Calculated properties

With r2SCAN, we obtain for orthorhombic calcium ruthenium boride (CaRu2B6) (space group Immm, #71) a color coordinate L* of 77, a CIELAB a* (+ red, − green) of 0.00, a b* value of 10 and a CIELAB chroma of 10.
Calculations on rhombohedral SrRhZnGa intermetallic (space group R3m, #160) with r2SCAN yield an average net Bader charge per Sr atom of 1.36 e, an average net Bader charge per Rh atom of -1.25 e, an average net Bader charge per Zn atom of -0.13 e and an average net Bader charge per Ga atom of 0.01 e.